First-principles data

a vacancy of O at the head-to-tail 90° domain wall on (011) in polar orthorhombic (Pca21) HfO2 (a twin that exchanges b and c, by the operation (a,c,b), charge 0, defect at (0.25, 0.75, 0.25) of the non-polar parent's cell, O site 3-fold in one domain and 4-fold in the other, one defect per 74 Å² of wall) was studied in r2SCAN+rVV10 (remark: not checked against measurements; the wall slides freely from some places), where its binding energy to the wall (positive if they attract) equals 0.250 eV.
Within r2SCAN on r2SCAN+rVV10 geometries, Sc_Ti at the 180° domain wall parallel to (100) in the tetragonal phase of BaTiO₃ (a and b fixed to the SrTiO₃ lattice, q = -1, defect site (0.5, 0.5, 0.5) in the paraelectric reference cell, 65 Å² of wall per defect) (remark: not checked against measurements; uncorrected for its images' field, which can attract the wall) is found to have a binding energy to the wall (positive if they attract) of 0.031 eV and a size of its energy difference between the two domains of 0.000 eV.
Within PBEsol on r2SCAN+rVV10 geometries, Al in place of Hf paired with a vacancy of O at the head-to-tail 90° domain wall on (011) in polar orthorhombic (Pca21) HfO2 (a twin that exchanges b and c, by the operation (a,c,b), charge +1, defect at (0.5, 0, 0.5) and (0.25, -0.25, 0.75) of the non-polar parent's cell, 3-fold O site, one defect per 74 Å² of wall) (remark: not checked against measurements; the periodic cell distorts the wall's potential step; the wall slides freely from some places; uncorrected for its images' field, which can attract the wall) is found to have a binding energy to the wall (positive if they attract) of 0.436 eV.
Within r2SCAN+rVV10, Ti_Al at the 180° domain wall parallel to (101̄0) in hexagonal wurtzite AlN (zigzag-type IDB*, defect charge state +1, defect coverage of one per 185 Å² of wall) (remark: not checked against measurements; uncorrected for its images' field, which can attract the wall) is found to have a binding energy to the wall (positive if they attract) of 0.061 eV and a size of its energy difference between the two domains of 0.000 eV.
Gd_Al at the 180° domain wall parallel to (101̄0) in hexagonal wurtzite AlN (zigzag-type IDB*, defect charge state 0, defect coverage of one per 185 Å² of wall) was studied in PBEsol on r2SCAN+rVV10 geometries (remark: not checked against measurements), where its binding energy to the wall (positive if they attract) equals 0.055 eV and its size of its energy difference between the two domains equals 0.000 eV.
the Fe_Ti–V_O defect complex at the 180° (100) domain wall in tetragonal BaTiO₃ (in-plane a, b clamped to SrTiO₃, q = +1, defect at fractional (0.5, 0.5, 0.5) and (0.5, 0, 0.5) of the paraelectric parent cell, one defect per 65 Å² of domain wall) was studied in r2SCAN+rVV10 (remark: not checked against measurements; uncorrected for its images' field, which can attract the wall), where its binding energy to the wall (positive if they attract) equals 0.007 eV and its size of its energy difference between the two domains equals 0.000 eV.
paired Al_Zr and V_O at the 180° DW on (010) in o-ZrO₂ (Pca2_1) (wall: tetragonal pattern retained and polar layers in register, charge: +1, defect positions: (0, 0, 0) and (0.25, -0.25, -0.25) in nonpolar parent cell, site: O (CN 3), wall area per complex: 54 Å²) was studied in r2SCAN on r2SCAN+rVV10 geometries (remark: not checked against measurements; the wall slides freely from some places; uncorrected for its images' field, which can attract the wall), where its binding energy to the wall (positive if they attract) equals 0.315 eV.
Within r2SCAN on r2SCAN+rVV10 geometries, Zr in place of Hf at the 180° domain wall on (010) in polar orthorhombic (Pca21) Hf0.5Zr0.5O2 (with the tetragonal pattern kept and the polar layers in register, cations ordered in planes that alternate along c, at -1% biaxial strain across the polar axis, charge 0, defect at (0, 0, 0) of the non-polar parent's cell, one defect per 53 Å² of wall) (remark: not checked against measurements) is found to have a binding energy to the wall (positive if they attract) of 0.026 eV and a size of its energy difference between the two domains of 0.000 eV.